Computed values

PET-OMAD-S (machine-learned potential) predicts that a Ga3Bi(10-10) slab in P63/mmc (11.4 Å film) has a surface energy of 0.34 J/m².
HSE06 predicts that a BaPdZn2(110) slab in Cmcm (11.8 Å film) (remark: doubtful: it includes the strain energy of another functional's geometry) has a surface energy of 0.74 J/m².
r2SCAN+rVV10 gives a Ta4Mo3(100) slab in C2/m (15.2 Å film) (remark: doubtful: it includes the strain energy of another functional's geometry) a surface energy of 3.34 J/m².
optB88-vdW gives an ordered Y2Si0.5Ge0.5S(100) slab in I-4m2 (11.3 Å film) (remark: doubtful: it includes the strain energy of another functional's geometry) a surface energy of 0.94 J/m².
PET-MAD-S 1.6 (machine-learned potential) gives a TiZn(101) slab in P4/mmm (18.0 Å film) a surface energy of 1.91 J/m².
PBEsol predicts that a β-NaGaO2(010) slab (7.2 Å film) has a surface energy of 1.13 J/m².
PBEsol gives the (110) surface of MnFe3 in P4/mmm (3.9 Å film) a surface energy of 3.06 J/m².
HSE12s+SOC predicts that the (100) surface of BaScAu in P4/nmm (9.6 Å film) (remark: doubtful: it includes the strain energy of another functional's geometry) has a surface energy of 0.69 J/m².
r2SCAN predicts that the (100) surface of LaRhGa in P4/nmm (8.6 Å film) has a surface energy of 1.03 J/m².
SevenNet-0 (machine-learned potential) predicts that an ordered Ga0.75Al0.25As0.75Sb0.25(11-20) slab in R3m (8.2 Å film) has a surface energy of 0.47 J/m².
HSE12 gives a Cd2ZnSe3(010) slab in Imm2 (6.3 Å film) (remark: doubtful: it includes the strain energy of another functional's geometry) a surface energy of 0.38 J/m².
SG4 gives an AgCu2Al4(0001) slab in R-3m (15.3 Å film) (remark: doubtful: it includes the strain energy of another functional's geometry) a surface energy of 0.96 J/m².